Simulation summary

ordered LiTa0.5Nb0.5O3 (P4/m, no. 83) by PBEsol => hole conductivity effective mass (directional harmonic mean) 1.725 m_e
N2O3Ti3 (Cmc21, no. 36), +1.6% biaxial strain in the (001) plane by AM05 => hole conductivity effective mass (directional harmonic mean) 1.436 m_e
Ba3HfO7Zr (I4mm, no. 107) by PBEsol => hole conductivity effective mass (directional harmonic mean) 1.341 m_e
ordered Ga0.75Al0.25P (Cm, no. 8), -1% biaxial strain in the (010) plane by PBEsol => hole conductivity effective mass (directional harmonic mean) 0.251 m_e, energy relative to the unstrained structure 2.460 meV/atom, half-trace of the in-plane stress tensor (compression negative) -1.859 GPa
cesium peroxide (CsO) (Immm, no. 71), +3% uniaxial strain along [001] by PBE => hole conductivity effective mass (directional harmonic mean) 2.048 m_e
ordered Ge0.5Si0.5O2 (C2, no. 5), -1% uniaxial strain along [001] by PBEsol (remark: doubtful) => hole conductivity effective mass (directional harmonic mean) 4.243 m_e
ordered BeI1.25Br0.75 (P1, no. 1), -1.5% biaxial strain in the (001) plane by PBE+D3(BJ) (remark: doubtful) => hole conductivity effective mass (directional harmonic mean) 2.414 m_e
Al2N3Sc (Cmc21, no. 36) by PBEsol (remark: doubtful) => hole conductivity effective mass (directional harmonic mean) 1.697 m_e
ordered Sn0.5Si0.5O2 (Cc, no. 9) by PBE (remark: doubtful) => hole conductivity effective mass (directional harmonic mean) 8.117 m_e
LiPSe2 (Cc, no. 9) by PBE => hole conductivity effective mass (directional harmonic mean) 0.581 m_e, G_VRH 13.53 GPa, VRH Young's modulus 32.92 GPa, highest Gamma-point phonon wavenumber of the calculated cell 385.7 cm⁻¹, VRH Poisson's ratio 0.217, aggregate compressional wave velocity V_P 3.181 km s⁻¹
CdAlS2Cl (P2/m), at 4.5 GPa by r²SCAN+D3(BJ) => hole conductivity effective mass (directional harmonic mean) 0.910 m_e
AlGaInP3 (P3m1, no. 156) by PBE => hole conductivity effective mass (directional harmonic mean) 0.231 m_e, G_VRH 41.53 GPa, VRH Young's modulus 104.4 GPa, C11 132.3 GPa, C12 42.97 GPa